DFT results

Formula; Symmetry; Case; Functional; Result
SrCd2Si2; P-3m1; -; DFT-PBEsol; "DOS within ~0.2 eV of E_F 0.609 states/eV per atom; unscreened plasma energy averaged over polarisation directions 4.437 eV; ρ × λ (directional average) 14.51 10⁻¹⁶ Ω m²; ab-plane ρ × λ 13.85 10⁻¹⁶ Ω m²"
BC8 germanium; -; +3% (110) biaxial strain, out-of-plane dimension fixed; DFT-PBEsol; "DOS within ~0.2 eV of E_F 0.207 states/eV per atom; strain energy 17.42 meV/atom; mean in-plane normal stress in the tension-positive convention 4.158 GPa"